Calculated properties

We ran HSE06 ΔSCF on r2SCAN+rVV10 geometries on a V atom (in Cl3HOV; bonded to O and 3 Cl, and to O of the surface) of the adsorbed product of the step O-H* + VOCl3 → O-VCl3(OH)* on (101) surface of α-cristobalite SiO2 with a single-silanol density of 4.9 nm⁻² (at a coverage of 0.61/nm²) (remark: its lab check passed, but had no case like this; its calibration, in a metal, may not carry over; the product may have lower forms; less sure, as electrons probably drifted into a level that the hole pulls down; less sure for a transition metal in a compound) and found that its EB(V 2p3/2) (adsorbate-free surface E_vac = 0, calibrated to one experimental line) is 524.18 eV.